Computed values

r2SCAN run on Sc-Cu-In compound ScCu4In (F-43m), (1 0 0) surface plane, Sc termination above 2 Cu finished: electron work function = 3.40 eV
r2SCAN+rVV10 run on C18H12Lu2O14 (P-1), self-trapped hole finished: energy gain upon self-trapping = 1.21 eV, Et − Ev = 2.87 eV, structural distortion energy ΔE_dist = 1.66 eV, hopping energy barrier E_hop = 0.70 eV
r2SCAN with HSE06 band edges run on chalcopyrite ZnSiP2, chromium atom occupying a zinc lattice site (CrZn), defect formation energy minimized over growth conditions finished: ΔHf (EF = E_VBM + Eg/2) = 0.95 eV
HSE06 run on Al3Ca3SbSi2O14(10-10) (P321), O termination above Ca, from the bulk band edges finished: electron affinity = 2.86 eV
HSE06 run on ZnBa2Si2O7 (C2/c), hydrogen interstitial (H_i) finished: transition level (+1/-1) above Ev = 4.05 eV, transition level (+1/-1) below Ec = 1.87 eV
r2SCAN run on indium phosphide InP3 (R-3m), (01-12) surface plane, 2 P termination above P finished: outward relaxation of surface P atoms relative to the slab center = -0.38 Å
r2SCAN with HSE06 band edges run on MgCa4Si2N6 (Fddd), aluminum atom occupying a magnesium lattice site (AlMg), defect formation energy minimized over growth conditions finished: defect formation energy of the +1 charge state for EF at the valence band edge = -0.93 eV
r2SCAN with HSE06 band edges run on Sr3BN3 (P4/mmm), S on N's site, site 1c at 0.5 0.5 0, in the growth that favours it most finished: ΔHf (EF = E_VBM + Eg/2) = 0.79 eV
RPA+ on r2SCAN's orbitals run on rutile SnO2, Li_i migration, +1 charge state (remark: this method missed its lab check) finished: migration barrier along [0 0 1] = 0.13 eV
r2SCAN run on magnesium platinum oxide Mg2Pt3O8 (C2/m), self-localized hole (remark: no self-trapped carrier was found) finished: energy gain upon self-trapping = 0.00 eV
r2SCAN+rVV10 with HSE06 band edges run on Cs2CdSn3Se8 (P212121), In on Cd's site, in the growth that favours it most (remark: further charges may be stable) finished: defect formation energy of the +1 charge state for EF at the valence band edge = -1.30 eV, defect formation energy of the -1 charge state for EF at the valence band edge = 2.88 eV
r2SCAN+U run on CoTiO3 (R-3), (10-14) surface, ending in O over 2 O finished: γ_surf = 1.01 J m-2
r2SCAN run on Eu-In compound Eu2In (Pnma), (1 0 1) surface plane, Eu termination above In and 2 Eu finished: on-site magnetic moment μ of the outermost Eu atoms = 7.07 μ_B
r2SCAN+U run on magnesium nickel oxide Mg5NiO6 (C2/m), (1 0 -1) surface plane, Mg5NiO6 termination above Mg5NiO6, from the bulk band edges finished: E_vac − E_VBM = 5.17 eV
HSE06 run on beta-SnS (Cmcm), Er on Sn's site (remark: By its imaginary polar vibration the perfect crystal would distort at 0 K, and these numbers are for the undistorted form; 4f levels left out) finished: donor level (+1/0) above Ev = 0.57 eV, donor level (+1/0) below Ec = 0.00 eV
PBE0 run on α-Al2O3 (R-3c), silicon-chlorine pair (SiAl–ClO) finished: transition level (+2/0) above Ev = 6.47 eV, acceptor level (0/-1) above Ev = 7.59 eV
r2SCAN+rVV10 with HSE06 band edges run on magnesium mercury telluride Mg2HgTe3 (Cc), lithium atom occupying a mercury lattice site (LiHg) finished: acceptor level (0/-1) above Ev = 0.08 eV, acceptor level (0/-1) below Ec = 2.00 eV
r2SCAN run on Y-Mg-Zn compound Y5MgZn4 (P4/mmm), (1 0 0) surface plane, MgZn4 termination above 5 Y finished: electron work function = 4.04 eV
HSE06 run on AgCd2GaS4 (I-42m), Cd vacancy (remark: further charges may be stable) finished: transition level (+2/0) above Ev = 0.52 eV, transition level (+2/0) below Ec = 1.58 eV, transition level (0/-2) above Ev = 0.85 eV, transition level (0/-2) below Ec = 1.25 eV
r2SCAN with HSE06 band edges run on NaZnP (P4/nmm), P on Zn's site, in the growth that favours it most (remark: further charges may be stable) finished: defect formation energy of the -3 charge state for EF at the valence band edge = 5.79 eV
r2SCAN run on Ge7Si25(1 1 0) (P1), Ge4Si4 termination above Ge2Si6, from the bulk band edges finished: E_vac − E_VBM = 4.91 eV
r2SCAN+rVV10 with HSE06 band edges run on cesium aluminum antimonide Cs3Al2Sb3 (P2_1/m), aluminum self-interstitial (Al_i), defect formation energy minimized over growth conditions finished: ΔHf (EF = E_VBM + Eg/2) = 1.99 eV
r2SCAN run on indium vanadium oxide In3VO6 (R-3) finished: magnetic moment = 0.20 μ_B/atom
DD-RSH-CAM run on ZnAsF5 (C2/c), zinc self-interstitial (Zn_i) (remark: further charges may be stable; From another starting structure this defect rearranged the whole cell, so a lower form exists, its energies are upper limits, and its levels may be wrong) finished: transition level (+2/0) above Ev = 5.50 eV, transition level (+2/0) below Ec = 3.71 eV